When the (101) surface of La2Rh2Pd in P4/mbm (12.0 Å film) is calculated with rev-vdW-DF2, the work function φ is 3.05 eV.

When the (100) surface of WPt5 in Cmmm (7.8 Å film) is calculated with HISS, the work function φ is 5.44 eV.